Nb3Ni/amorphous hafnium oxide | r2SCAN (remark: a learned potential made the glass; this method failed a lab check: effective work function on HfO₂) | effective work function (EWF): 3.80 eV